Calculated properties

Within r2SCAN+rVV10, Si20.3Al19.5O40.3N19.8 glass (remark: a learned potential made the glass) is found to have a density of 2.910 g/cm³, a Young's modulus of 154 GPa, a mean coordination of the cations of 4.20, a mean bond length of 1.761 Å and a formation energy of -2.38 eV/atom. amorphous Ta36Al35La29 oxide was studied in a learned potential, where its density equals 6.092 g/cm³, its number density equals 72.55 atoms/nm³ and its mean coordination of the cations equals 5.846. arsenic-selenium glass (19 at.% As and 81 at.% Se) was studied in a learned potential, where its density equals 4.151 g/cm³, its number density equals 31.97 atoms/nm³ and its mean coordination equals 2.191. Within r2SCAN+rVV10, germanium-silicon-tellurium-selenium glass (22 at.% Ge, 27 at.% Si, 23 at.% Te and 28 at.% Se) (remark: a learned potential made the glass) is found to have a density of 4.257 g/cm³, a Young's modulus of 29.1 GPa, a mean coordination of 2.97, a mean bond length of 2.467 Å and a formation energy of -0.0937 eV/atom. Si21.8B18.5O36.4N23.3 glass was studied in r2SCAN+rVV10 (remark: a learned potential made the glass), where its density equals 2.308 g/cm³, its Young's modulus equals 93.1 GPa, its mean coordination of the cations equals 3.51, its mean bond length equals 1.573 Å and its formation energy equals -1.99 eV/atom. Within r2SCAN+rVV10, In24.3Ge8.2Hf4.9O62.6 glass (remark: a learned potential made the glass) is found to have a density of 6.684 g/cm³, a Young's modulus of 103 GPa, a mean coordination of the cations of 5.45, a mean bond length of 2.083 Å and a formation energy of -2.05 eV/atom. amorphous Ta47Bi19Hf18Ti16 oxide was studied in r2SCAN+rVV10 (remark: a learned potential made the glass), where its density equals 7.695 g/cm³, its Young's modulus equals 97.5 GPa, its mean coordination of the cations equals 5.78, its mean bond length equals 2.053 Å and its formation energy equals -2.94 eV/atom. In33.9Hf5.1O61 glass was studied in r2SCAN+rVV10 (remark: a learned potential made the glass), where its density equals 7.287 g/cm³, its Young's modulus equals 122 GPa, its mean coordination of the cations equals 5.79, its mean bond length equals 2.156 Å and its formation energy equals -2.07 eV/atom. Within r2SCAN+rVV10, amorphous (SiO2)0.68(CaO)0.32 (remark: a learned potential made the glass) is found to have a density of 2.616 g/cm³, a Young's modulus of 66.9 GPa, a mean coordination of the cations of 4.61, a mean bond length of 1.934 Å and a formation energy of -3.12 eV/atom. Within r2SCAN+rVV10, Si27.4Y4.1Al3.7Mg2.2O50N12.5 glass (remark: a learned potential made the glass) is found to have a density of 3.020 g/cm³, a Young's modulus of 113 GPa, a mean coordination of the cations of 4.33, a mean bond length of 1.809 Å and a formation energy of -2.65 eV/atom. amorphous Si70Y18Ca12 oxynitride with 47% N was studied in r2SCAN+rVV10 (remark: a learned potential made the glass), where its density equals 3.312 g/cm³, its Young's modulus equals 124 GPa, its mean coordination of the cations equals 4.68, its mean bond length equals 1.979 Å and its formation energy equals -2.27 eV/atom. Within r2SCAN+rVV10, Hf18.9Si11.7La5.8O50.9N12.7 glass (remark: a learned potential made the glass) is found to have a density of 6.854 g/cm³, a Young's modulus of 114 GPa, a mean coordination of the cations of 5.52, a mean bond length of 2.099 Å and a formation energy of -3.06 eV/atom. Si25.6Al7.5La4.5O48.7N13.7 glass was studied in a learned potential, where its density equals 3.114 g/cm³, its number density equals 74.44 atoms/nm³ and its mean coordination of the cations equals 4.378. Within r2SCAN+rVV10, Sn18.8Hf7.9In3.6W2.6O66.9 glass (remark: a learned potential made the glass) is found to have a density of 7.298 g/cm³, a Young's modulus of 120 GPa, a mean coordination of the cations of 6.01, a mean bond length of 2.077 Å and a formation energy of -2.26 eV/atom. Within r2SCAN meta-GGA, cobalt-boron-phosphorus glass (68 at.% Co, 15 at.% B and 17 at.% P) (remark: a learned potential made the glass) is found to have a density of 7.763 g/cm³, a mean coordination of 11.6, a mean bond length of 2.403 Å and a formation energy of -0.122 eV/atom. Al20.6Si8Zr5.3Mg4.2O61.8 glass was studied in r2SCAN+rVV10 (remark: a learned potential made the glass), where its density equals 3.327 g/cm³, its Young's modulus equals 117 GPa, its mean coordination of the cations equals 4.73, its mean bond length equals 1.864 Å and its formation energy equals -3.18 eV/atom. amorphous Fe64B21P15 was studied in r2SCAN meta-GGA (remark: a learned potential made the glass), where its density equals 6.788 g/cm³, its mean coordination equals 11.4, its mean bond length equals 2.423 Å and its formation energy equals -0.0833 eV/atom. Si34.8B4.1Ba2.5O18.7N39.8 glass was studied in r2SCAN+rVV10 (remark: a learned potential made the glass), where its density equals 2.952 g/cm³, its Young's modulus equals 151 GPa, its mean coordination of the cations equals 4.16, its mean bond length equals 1.850 Å and its formation energy equals -1.59 eV/atom. Within r2SCAN+rVV10, IZO glass (Zn:In = 72:28) (remark: a learned potential made the glass) is found to have a density of 6.027 g/cm³, a Young's modulus of 99.7 GPa, a mean coordination of the cations of 4.51, a mean bond length of 2.041 Å and a formation energy of -1.61 eV/atom. HZO glass (Zr:Hf = 93:7) was studied in r2SCAN+rVV10 (remark: a learned potential made the glass), where its density equals 5.828 g/cm³, its Young's modulus equals 137 GPa, its mean coordination of the cations equals 6.60, its mean bond length equals 2.134 Å and its formation energy equals -3.66 eV/atom. Within r2SCAN+rVV10, (La0.88Al0.12)2O3 glass (remark: a learned potential made the glass) is found to have a density of 6.004 g/cm³, a Young's modulus of 84.4 GPa, a mean coordination of the cations of 6.20, a mean bond length of 2.406 Å and a formation energy of -3.62 eV/atom. zirconium-molybdenum-copper-nitrogen glass (63 at.% Zr, 22 at.% Mo, 5 at.% Cu and 10 at.% N) was studied in r2SCAN meta-GGA (remark: a learned potential made the glass), where its density equals 7.179 g/cm³, its mean coordination equals 11.8, its mean bond length equals 3.021 Å and its formation energy equals -0.224 eV/atom. Al19.4Hf10.6Si6.6O63.4 glass was studied in r2SCAN+rVV10 (remark: a learned potential made the glass), where its density equals 5.072 g/cm³, its Young's modulus equals 131 GPa, its mean coordination of the cations equals 4.98, its mean bond length equals 1.893 Å and its formation energy equals -3.30 eV/atom. Within r2SCAN+rVV10, amorphous Al61Si39 oxynitride with 14% N (remark: a learned potential made the glass) is found to have a density of 2.866 g/cm³, a Young's modulus of 131 GPa, a mean coordination of the cations of 4.22, a mean bond length of 1.752 Å and a formation energy of -2.79 eV/atom.